compound & space group & system & functional & remark & result \\
\hline
SnIn$_4$Ag$_2$ & I4mm & +2.4% biaxial strain parallel to (100), zero out-of-plane strain & r²SCAN & - & near-Fermi-level density of states (DOS, window half-width ≈ 0.2 eV) 0.430 states/eV per atom \\
Ni$_3$PtGeSi$_3$ & Pm & +2.4% isotropic strain within the (010) plane & LDA & - & near-Fermi-level density of states (DOS, window half-width ≈ 0.2 eV) 0.348 states/eV per atom \\
CoTe & P63/mmc & - & GGA-PBE & doubtful & near-Fermi-level density of states (DOS, window half-width ≈ 0.2 eV) 0.919 states/eV per atom; mean Fermi speed 2.958 10⁵ m/s \\
double perovskite OsCaBa$_2$O$_6$ & - & +1% biaxial strain parallel to (111), zero out-of-plane strain & GGA-PBEsol & not the ground state & near-Fermi-level density of states (DOS, window half-width ≈ 0.2 eV) 0.517 states/eV per atom; degree of spin polarisation around E$_F$ 66.32 %; maximum spin magnetic moment on a single atom 1.118 μB; strain energy per atom 2.053 meV/atom; average in-plane stress (tensile positive) 2.637 GPa \\